Calculated properties

RPBE//rev-vdW-DF2 run on reaction of adsorbed cyclo[C(CHCHO)CHCHCHCH] with adsorbed O to adsorbed cyclo[C(CHCO)CHCHCHCH] and OH on Rh(100) finished: energy barrier measured from the isolated adsorbed reactants = 1.12 eV
rev-vdW-DF2 run on reaction Ir(MeCp)(cod)* + O* → Ir(MeCp)* + cyclo[CH(O)CH2CH2CHCHCH2CH2CH]* on Ir(100), cod: 1,5-cyclooctadiene (remark: this method missed its lab check; the path may rise further; only an estimate, as no saddle converged; further bonds break past the saddle) finished: energy barrier measured from the isolated adsorbed reactants = 2.34 eV